Computed values

wurtzite GaN (space group P63mc), Li on Ga's site next to Mn on Ga's site, charge +1, spin 1/2, about Cs symmetry, nucleus: Ga with 4 N at 1.92 to 2.00 Å, 3.17 Å from the atom with the most spin, mean of 2 alike by r2SCAN on HSE06 geometries (remark: the ground state is unsure; may not be the lowest state of this charge; may be spin-contaminated; the isotropic part lacks core polarization; in a test radical the isotropic part was over 25% off the all-electron value) -> isotropic ⁶⁹Ga hyperfine coupling a 68.2 MHz, axial ⁶⁹Ga hyperfine coupling b (A∥ = a + 2b) 5.19 MHz
monoclinic Ga2O3, C_O-Zn_Ga associate, charge 0, spin 1/2, on the Ga site with 4 O at a mean 1.84 Å and the O site with 3 Ga at a mean 1.87 Å, about C1 symmetry, nucleus: Ga with 3 O at 1.84 to 1.88 Å and 1 C at 1.99 Å, 1.99 Å from the atom with the most spin by r2SCAN on HSE06 geometries (remark: the isotropic part lacks core polarization; in a test radical the isotropic part was over 25% off the all-electron value) -> isotropic ⁶⁹Ga hyperfine coupling a -29.0 MHz, axial ⁶⁹Ga hyperfine coupling b (A∥ = a + 2b) 11.2 MHz
GaAs, Si_As-V_As associate, charge -1, spin 1/2, about C1 symmetry, nucleus: Ga with 4 As at 2.44 to 2.46 Å, 4.12 Å from the atom with the most spin by DD-PBE0 on HSE06 geometries (remark: this charge is never the stable one; the isotropic part lacks core polarization) -> isotropic ⁶⁹Ga hyperfine coupling a 151 MHz, axial ⁶⁹Ga hyperfine coupling b (A∥ = a + 2b) 5.64 MHz